Calculated properties

BaIn2As (P4mm) / r2SCAN+rVV10 / interband ε2 (3 eV): 16 / interband ε2 (5 eV): 5.3
Pt2PdV (I4/mmm, #139) / DFT (r2SCAN) / interband ε2 (0.5 eV): 57 / interband ε2 (0.75 eV): 62 / interband ε2 (1 eV): 54 / interband ε2 (1.25 eV): 60 / interband ε2 (1.5 eV): 48 / interband ε2 (2 eV): 33
Pt9RhLa2 (Cmmm, #65) / DFT (r2SCAN) / interband ε2 (0.5 eV): 84 / interband ε2 (0.75 eV): 52 / interband ε2 (1 eV): 47 / interband ε2 (1.25 eV): 42 / interband ε2 (1.5 eV): 32 / interband ε2 (2 eV): 25
Ti4SnC2P (P-6m2) / DFT (r2SCAN) / interband ε2 (0.5 eV): 55 / interband ε2 (0.75 eV): 32 / interband ε2 (1 eV): 27 / interband ε2 (1.25 eV): 28 / interband ε2 (1.5 eV): 31 / interband ε2 (2 eV): 19
TaSe2 (tantalum(IV) selenide) (P63mc, #186) / r2SCAN+rVV10 / interband ε2 (0.5 eV): 11 / interband ε2 (0.75 eV): 13 / interband ε2 (1 eV): 16 / interband ε2 (1.25 eV): 15 / interband ε2 (1.5 eV): 9.8 / interband ε2 (2 eV): 3.8
YLa4Te5 (I4/mmm, #139) / r2SCAN+rVV10 / interband ε2 (3 eV): 2.1 / interband ε2 (5 eV): 9.5
Pt2CoSc (P4/mmm, #123) / DFT (r2SCAN) / interband ε2 (0.5 eV): 30 / interband ε2 (0.75 eV): 28 / interband ε2 (1 eV): 24 / interband ε2 (1.25 eV): 19 / interband ε2 (1.5 eV): 19 / interband ε2 (2 eV): 28
Ga9Ag2Y3 (Immm, #71) / DFT (r2SCAN) / interband ε2 (0.5 eV): 74 / interband ε2 (0.75 eV): 42 / interband ε2 (1 eV): 34 / interband ε2 (1.25 eV): 30 / interband ε2 (1.5 eV): 27 / interband ε2 (2 eV): 27
SnNi21B20 (Pm-3m, #221) / DFT (r2SCAN) / interband ε2 (0.5 eV): 59 / interband ε2 (0.75 eV): 28 / interband ε2 (1 eV): 37 / interband ε2 (1.25 eV): 36 / interband ε2 (1.5 eV): 29 / interband ε2 (2 eV): 13
Pd5LaAs2 (Immm, #71) / DFT (r2SCAN) / interband ε2 (0.5 eV): 69 / interband ε2 (0.75 eV): 36 / interband ε2 (1 eV): 27 / interband ε2 (1.25 eV): 23 / interband ε2 (1.5 eV): 18 / interband ε2 (2 eV): 13
Ag6Au2Zn (C2/m) / DFT (r2SCAN) / interband ε2 (3 eV): 3.8 / interband ε2 (5 eV): 3.8
Sn4Cu (I4/mmm, #139) / DFT (r2SCAN) / interband ε2 (3 eV): 4.3 / interband ε2 (5 eV): 5.4
Pd6Sn2Te (P-62m) / DFT (r2SCAN) / interband ε2 (0.5 eV): 72 / interband ε2 (0.75 eV): 54 / interband ε2 (1 eV): 30 / interband ε2 (1.25 eV): 24 / interband ε2 (1.5 eV): 23 / interband ε2 (2 eV): 15
Sr2Cu6GaAl (R-3m) / DFT (r2SCAN) / interband ε2 (3 eV): 6.1 / interband ε2 (5 eV): 4.5
Li5Si2As4 (C2/m, #12) / DFT (r2SCAN) / interband ε2 (3 eV): 7.2 / interband ε2 (5 eV): 11
Ga3MgY4 (P4/mmm, #123) / DFT (r2SCAN) / interband ε2 (3 eV): 15 / interband ε2 (5 eV): 5.0
Ni4AuZn5 (P4/mmm) / DFT (r2SCAN) / interband ε2 (3 eV): 9.0 / interband ε2 (5 eV): 7.7
monoclinic barium iridium trioxide (C2/m, #12) / DFT (r2SCAN) / interband ε2 (3 eV): 1.9 / interband ε2 (5 eV): 4.4
SrAuGa (P63/mmc) / DFT (r2SCAN) / interband ε2 (3 eV): 2.3 / interband ε2 (5 eV): 5.6
VCo2Ge (Fm-3m, #225) / DFT (r2SCAN) / interband ε2 (3 eV): 33 / interband ε2 (5 eV): 8.0
LaRhPdP2 (P4/nmm) / DFT (r2SCAN) / interband ε2 (3 eV): 12 / interband ε2 (5 eV): 8.4
Cu5Sc (P6/mmm, #191) / DFT (r2SCAN) / interband ε2 (0.5 eV): 92 / interband ε2 (0.75 eV): 64 / interband ε2 (1 eV): 29 / interband ε2 (1.25 eV): 17 / interband ε2 (1.5 eV): 12 / interband ε2 (2 eV): 13
Zn3AgBa4 (Pmm2, #25) / DFT (r2SCAN) / interband ε2 (3 eV): 5.7 / interband ε2 (5 eV): 2.8
ReIr3 (P63/mmc) / DFT (r2SCAN) / interband ε2 (0.5 eV): 129 / interband ε2 (0.75 eV): 78 / interband ε2 (1 eV): 49 / interband ε2 (1.25 eV): 34 / interband ε2 (1.5 eV): 30 / interband ε2 (2 eV): 29